First-principles data

Q: What does r²SCAN+rVV10 give for Ba<sub>4</sub>As<sub>2</sub>S (No. 122)?
A: The volume is 33.8 Å³ per atom.

Q: What does r2SCAN meta-GGA give for Sr<sub>3</sub>In<sub>2</sub>O<sub>5</sub>F<sub>2</sub> (No. 139)?
A: The volume is 15.4 Å³ per atom.